First-principles data

## α-cristobalite SiO2(101) with 4.9 single silanols per nm², B atom (in BCl; bonded to Cl, and to 2 O of the surface) of the adsorbed product of the step O-H* + O-BCl2* → (O)2BCl* + HCl (earlier: BCl3 binds at O-H and loses Cl as HCl), coverage 0.61 per nm²
r2SCAN ΔSCF on r2SCAN+rVV10 geometries results
remark: its lab check passed, but had no case like this; the product may have lower forms
EB(B 1s) (adsorbate-free surface E_vac = 0, calibrated to one experimental line): 199.39 eV